Calculated properties

| formula | space group | method | formation energy [eV/atom] |
|---|---|---|---|
| Co3PtN | #194 | DFT (r2SCAN) | 0.07 |
| Sc2Ti11Mo8Pt3B24 | Pmmm | DFT-PBEsol | -0.94 |
| Pt2Zn5Al | #123 | DFT (r2SCAN) | -0.49 |
| GaAlO3 | #14 | hybrid DFT (HSE06) | -2.53 |